Computed values

DFT (r2SCAN) gives a (10-10)-oriented surface of Mo$_{3}$V$_{3}$Si$_{2}$ in R32, No. 155 (7.8-Å-thick slab) a surface energy of 3.0 J/m2.